Simulation summary

crystal & symmetry & theory & total magnetic moment per atom [μB/atom] \\
\hline
lithium molybdenum telluride (Li₂MoTe₂) & R3̄c, No. 167 & r2SCAN+rVV10 & 0.00 \\
Be2GeSiP4 & I-4 & r²SCAN & 0.00 \\
ZrVB₂O₆ & R3̄, No. 148 & r²SCAN & 0.00 \\
Co-Zn compound CoZn₃ & I4/mmm, No. 139 & r2SCAN+rVV10 & 0.26 \\
barium tantalum oxide (Ba₈Ta₁₆O₃₁) & I4/mmm, No. 139 & r²SCAN & 0.00 \\
Be2Si4C5 & P42/nmc & r²SCAN & 0.00 \\
Mg-Co-Al compound MgCo₈Al₇ & Pm3̄m, No. 221 & revTPSS & 0.00 \\
Ir₃Pt₃TlRb₂B₇N₇Te₁₂ & P3, No. 143 & r2SCAN+rVV10 & 0.00 \\